PBEsol gives hexagonal YAgAl (No. 189) a density of states within about 0.2 eV of the Fermi level of 0.623 states/eV per atom.